Calculated properties

When a Mg₄MnO₅(101) slab (C2/m) (outermost layer Mg₄MnO₅, subsurface Mg₄MnO₅) is calculated with r²SCAN+U, the outer atoms move out from slab middle (O) is 0.01 Å, the outer atoms move out from slab middle (Mg) is -0.05 Å and the outer atoms move out from slab middle (Mn) is 0.06 Å. We ran r2SCAN meta-GGA on a KYbS₂(0001) slab (R3̄m) (outermost layer half a plane of K, subsurface S) and found that its outer atoms move out from slab middle (K) is -0.33 Å.